crystal, symmetry, system, functional, remark, result
beta-BiAsO4, -, -, Boltzmann equation in r2SCAN, -, "share of the lattice thermal conductivity that is tunnelling between modes at 300 K by the Boltzmann equation in r2SCAN 12.92 %; ratio of the best direction's lattice thermal conductivity to the worst's at 300 K by the Boltzmann equation in r2SCAN 1.48; lattice thermal conductivity in its worst direction at 300 K by the Boltzmann equation in r2SCAN 1.96 W/(m K); mean width of the phonons, as a share of their frequency, at 300 K by the Boltzmann equation in r2SCAN 2.64 %; mean lattice thermal conductivity at 300 K by the Boltzmann equation in r2SCAN 2.60 W/(m K); mean lattice thermal conductivity in r2SCAN at 300 K in grains of 20 nm 1.71 W/(m K)"
NiGa5, "I4/mcm, #140", -, r²SCAN, -, computed band gap 0.00 eV
TaWO5, "P-1, #2", -, "HSE06, on the structure from r2SCAN+U", -, electronic permittivity 6.75
Nb2Mn3Si, "P63/mmc, #194", -, r²SCAN, the magnetic order is undecided, net magnetic moment 0.00 μB per atom
Nb3W2Mo4, "P-3m1, #164", -, vdW-DF3-opt2, -, volume 16.2 Å³ per atom
Bi3GaS6, Cmc21, -, "AMSET without the carriers' screening of phonons (r2SCAN's bands fitted to HSE06's, with spin-orbit coupling)", -, mobility of holes at 900 K by AMSET 1 cm²/(V s); peak power factor with holes at 900 K by AMSET 5.1 μW/(cm K²); Seebeck coefficient with 10¹⁹ holes per cm³ at 900 K by AMSET 591 μV/K; peak figure of merit with holes at 900 K for an assumed lattice 0.41; mobility of holes at 900 K by AMSET along the second-best axis 1 cm²/(V s); rate at which polar phonons scatter holes in the pure crystal at 900 K 713.4 per ps
(111) CaGa2S4 surface, "P21/c, #14", -, r²SCAN, -, surface energy 0.48 J/m²
TiO(SO4), "C2/c, #15", -, G0W0 from r2SCAN, -, "computed least direct gap by G0W0, before the exciton 4.87 eV"
ScTaN2, "P63/mmc, #194", -, "r2SCAN, quasi-harmonic to first order", -, mean linear thermal expansion at 300 K by r2SCAN 5.4 10⁻⁶/K; mean linear thermal expansion from 300 to 1000 K by r2SCAN 6.69 10⁻⁶/K; mean Grüneisen parameter at 300 K by r2SCAN 1.66; thermal pressure coefficient at 300 K by r2SCAN 4.63 MPa/K
Ta2Co6B, "Fm-3m, #225", -, "Meep, on r2SCAN", -, wire-grid extinction ratio at 193 nm 19.0 dB; wire-grid transmittance at 193 nm 32 %
LiY4Al3, "I4/mmm, #139", -, "r2SCAN, from the optical spectrum", -, plasma energy of the free electrons 2.09 eV
Ba3Ta4O12, Im-3m, -, "r2SCAN, intrinsic part, bands filled at 300 K", -, spin Hall conductivity in r2SCAN with the spin along its own flow 0 ħ/e S/cm; spin Hall conductivity in r2SCAN -58 ħ/e S/cm
Zr4RhSi, "I422, #97", spin-orbit: if heavy, r²SCAN, -, "resistivity at 300 K of a square wire 8 nm wide in r2SCAN, with any correction for spin-orbit coupling 48.4 μΩ cm"
(101) Sc3CoSi2 surface, "Pnma, #62", -, r²SCAN, -, work function 3.16 eV
(01-15) ordered Mg0.5Cd0.5Te surface, "R3m, #160", -, r²SCAN, may be polar, surface energy 0.45 J/m²
CuGa3P2Se2, Fmm2, -, r2SCAN+rVV10, -, formation energy -0.51 eV per atom